DFT results

- alpha-GaN, Ta in an interstitial position, dopant-favourable growth limit, μ_Ta − μ_Ta(elemental) = -1.4 eV: r²SCAN with HSE06 band edges (remark: a lower state may be missing; an unsure finite-size correction; not checked against measurements) formation energy with Fermi level at valence band top (charge +5) 1.16 eV
- diamond cubic Si (Fd-3m, no. 227), C in an interstitial position, dopant-favourable growth limit, μ_C − μ_C(elemental) = -0.59 eV: r²SCAN with HSE06 band edges (remark: a lower state may be missing; not checked against measurements) formation energy with Fermi level at valence band top (charge +2) 4.45 eV, formation energy with Fermi level at valence band top (charge +1) 3.85 eV, formation energy with Fermi level at valence band top (charge 0) 4.30 eV, formation energy with Fermi level at valence band top (charge -1) 5.34 eV, formation energy with Fermi level at valence band top (charge -2) 6.83 eV, formation energy with Fermi level in mid gap 4.30 eV
- WO3 (P2_1/c, no. 14), substitutional C impurity at the O site, 2-fold W-coordinated 4e site, d_avg = 1.97 Å, each μ fixed at its elemental-phase value: hybrid DFT (HSE06) (remark: not converged with the cell's size; a lower state may be missing; not checked against measurements) formation energy with Fermi level at valence band top (charge +5) -9.39 eV
- ordered inverse spinel Zn2SnO4 (P4_122, no. 91), substitutional Hf impurity at the Sn site, under the most favourable growth conditions for the dopant, Δμ_Hf = -5.8 eV and Δμ_Sn = 0 eV relative to the elemental phases: r²SCAN with HSE06 band edges (remark: not checked against measurements) formation energy with Fermi level at valence band top (charge 0) 0.60 eV, formation energy with Fermi level in mid gap 0.60 eV
- cubic Sc2O3 (Ia-3), P on Sc's site, on the 8a site with 6 O neighbours at a mean 2.12 Å, in the growth that favours it most, with chemical potentials relative to the elements of 0 eV for P and -4.07 eV for Sc: r²SCAN with HSE06 band edges (remark: not checked against measurements) formation energy with Fermi level at valence band top (charge +2) -3.69 eV, formation energy with Fermi level at valence band top (charge +1) 0.53 eV, formation energy with Fermi level at valence band top (charge 0) 3.36 eV, formation energy with Fermi level in mid gap 2.00 eV
- wurtzite CdS (P6_3mc, no. 186), substitutional Mo impurity at the Cd site, under the most favourable growth conditions for the dopant, Δμ_Mo = 0 eV and Δμ_Cd = -0.05 eV relative to the elemental phases: r²SCAN+rVV10 with HSE06 band edges (remark: not checked against measurements) formation energy with Fermi level at valence band top (charge +2) -0.51 eV, formation energy with Fermi level at valence band top (charge +1) 0.89 eV, formation energy with Fermi level in mid gap 1.72 eV
- ScAl7N8 (Cm), Mo on Al's site, an ordered alloy, on the 2a site with 4 N neighbours at a mean 1.91 Å, in the growth that favours it most, with chemical potentials relative to the elements of -0.07 eV for Mo and -2.23 eV for Al: r²SCAN with HSE06 band edges (remark: the host itself is unstable; the chemical potentials are unsure; an unsure finite-size correction; not checked against measurements) formation energy with Fermi level at valence band top (charge +3) -4.23 eV
- zinc-blende GeSi, substitutional B impurity at the Si site, under the most favourable growth conditions for the dopant, Δμ_B = -0.06 eV and Δμ_Si = 0 eV relative to the elemental phases: r²SCAN with HSE06 band edges (remark: not checked against measurements) formation energy with Fermi level at valence band top (charge -1) 1.35 eV, formation energy with Fermi level in mid gap 0.80 eV
- YAG (Y3Al5O12) (Ia-3d, no. 230), substitutional As impurity at the O site, chemical potentials referenced to the elemental phases: hybrid DFT (HSE06) (remark: an unsure finite-size correction; not checked against measurements) formation energy with Fermi level at valence band top (charge +5) -4.42 eV
- 3C-SiC, substitutional Sb impurity at the C site, under the most favourable growth conditions for the dopant, Δμ_Sb = 0 eV and Δμ_C = -0.59 eV relative to the elemental phases: r²SCAN with HSE06 band edges (remark: not converged with the cell's size; not checked against measurements) formation energy with Fermi level at valence band top (charge +1) 4.81 eV, formation energy with Fermi level in mid gap 5.92 eV
- 2H-WS2 (P6_3/mmc, no. 194), substitutional Cu impurity at the W site, chemical potentials referenced to the elemental phases: hybrid DFT (HSE06) (remark: a lower state may be missing; a hybrid suits this metal reservoir poorly; not checked against measurements) formation energy with Fermi level at valence band top (charge -2) 7.82 eV
- γ-InSe, Si in an interstitial position, dopant-favourable growth limit, μ_Si − μ_Si(elemental) = 0 eV: r²SCAN+rVV10 with HSE06 band edges (remark: a lower state may be missing; an unsure finite-size correction; not checked against measurements) formation energy with Fermi level at valence band top (charge +3) 2.52 eV
- zinc-blende BP, substitutional Fe impurity at the B site, under the most favourable growth conditions for the dopant, Δμ_Fe = -0.23 eV and Δμ_B = -0.3 eV relative to the elemental phases: r²SCAN with HSE06 band edges (remark: not checked against measurements) formation energy with Fermi level at valence band top (charge +1) 2.20 eV, formation energy with Fermi level at valence band top (charge 0) 3.05 eV, formation energy with Fermi level at valence band top (charge -1) 4.82 eV, formation energy with Fermi level at valence band top (charge -2) 7.42 eV, formation energy with Fermi level in mid gap 3.05 eV
- ferroelectric LiNbO3 (R3c), Zn on Li's site, with chemical potentials relative to the elements of 0 eV for Zn and 0 eV for Li: r²SCAN with HSE06 band edges (remark: not checked against measurements) formation energy with Fermi level at valence band top (charge +1) -1.66 eV, formation energy with Fermi level in mid gap 0.86 eV
- wurtzite ZnO, substitutional Hf impurity at the Zn site, under the most favourable growth conditions for the dopant, Δμ_Hf = -4.84 eV and Δμ_Zn = 0 eV relative to the elemental phases: r²SCAN with HSE06 band edges + a hydrogenic model with r²SCAN's band mass (remark: not checked against measurements) formation energy with Fermi level at valence band top (charge +1) -0.88 eV, formation energy with Fermi level at valence band top (charge 0) 1.63 eV
- β-Ga2O3 (C2/m, no. 12), Co in an interstitial position, dopant-favourable growth limit, μ_Co − μ_Co(elemental) = 0 eV: r²SCAN with HSE06 band edges (remark: a lower state may be missing; an unsure finite-size correction; not checked against measurements) formation energy with Fermi level at valence band top (charge +4) -4.92 eV, formation energy with Fermi level at valence band top (charge +3) -4.11 eV
- cubic diamond (C), substitutional Pd dopant, under the most favourable growth conditions for the dopant, Δμ_Pd = 0 eV and Δμ_C = 0.12 eV relative to the elemental phases: r²SCAN with HSE06 band edges (remark: not converged with the cell's size; an unsure finite-size correction; not checked against measurements) formation energy with Fermi level at valence band top (charge +2) 8.61 eV
- diamond-cubic Ge (Fd-3m, no. 227), substitutional Mg dopant, under the most favourable growth conditions for the dopant, Δμ_Mg = -0.53 eV and Δμ_Ge = 0 eV relative to the elemental phases: r²SCAN with HSE06 band edges (remark: an unsure finite-size correction; not checked against measurements) formation energy with Fermi level at valence band top (charge 0) 2.11 eV, formation energy with Fermi level at valence band top (charge -1) 2.25 eV, formation energy with Fermi level at valence band top (charge -2) 2.56 eV, formation energy with Fermi level in mid gap 1.80 eV
- Cu2O (Pn-3m, no. 224), substitutional La impurity at the Cu site, under the most favourable growth conditions for the dopant, Δμ_La = -6.88 eV and Δμ_Cu = 0 eV relative to the elemental phases: r²SCAN with HSE06 band edges (remark: not converged with the cell's size; not checked against measurements) formation energy with Fermi level at valence band top (charge +2) 1.44 eV, formation energy with Fermi level in mid gap 3.47 eV
- Si2ON2 (Cmc21), interstitial Zn, in the growth that favours it most, with chemical potentials relative to the elements of 0 eV for Zn: r²SCAN with HSE06 band edges (remark: a lower state may be missing; not checked against measurements) formation energy with Fermi level at valence band top (charge +1) 0.11 eV, formation energy with Fermi level at valence band top (charge 0) 3.60 eV, formation energy with Fermi level at valence band top (charge -1) 9.78 eV, formation energy with Fermi level at valence band top (charge -2) 15.18 eV, formation energy with Fermi level in mid gap 3.42 eV
- zinc-blende InP (F-43m, no. 216), substitutional Ba impurity at the In site, under the most favourable growth conditions for the dopant, Δμ_Ba = -2.44 eV and Δμ_In = -0.39 eV relative to the elemental phases: r²SCAN+rVV10 with HSE06 band edges (remark: not converged with the cell's size; not checked against measurements) formation energy with Fermi level at valence band top (charge +1) 2.51 eV, formation energy with Fermi level at valence band top (charge 0) 2.96 eV, formation energy with Fermi level at valence band top (charge -1) 3.68 eV, formation energy with Fermi level in mid gap 2.96 eV
- HfO2 (P42/nmc), Al on Hf's site, in the growth that favours it most, with chemical potentials relative to the elements of -6.62 eV for Al and -9.07 eV for Hf: r²SCAN with HSE06 band edges (remark: not checked against measurements) formation energy with Fermi level at valence band top (charge +1) 0.68 eV, formation energy with Fermi level at valence band top (charge 0) 2.46 eV, formation energy with Fermi level at valence band top (charge -1) 3.41 eV, formation energy with Fermi level in mid gap 0.22 eV
- h-BN (P63/mmc), Na on B's site, in the growth that favours it most, with chemical potentials relative to the elements of -0.05 eV for Na and -1.77 eV for B: r²SCAN+rVV10 with HSE06 band edges (remark: not converged with the cell's size; the defect may not keep this charge in a larger cell; not checked against measurements) formation energy with Fermi level at valence band top (charge +1) 6.03 eV
- t-ZrO2, C in an interstitial position, dopant-favourable growth limit, μ_C − μ_C(elemental) = 0 eV: r²SCAN with HSE06 band edges (remark: a lower state may be missing; not checked against measurements) formation energy with Fermi level at valence band top (charge +4) -8.38 eV, formation energy with Fermi level at valence band top (charge +3) -4.12 eV, formation energy with Fermi level at valence band top (charge +2) -1.30 eV, formation energy with Fermi level at valence band top (charge +1) 2.65 eV, formation energy with Fermi level at valence band top (charge 0) 6.32 eV, formation energy with Fermi level in mid gap 3.04 eV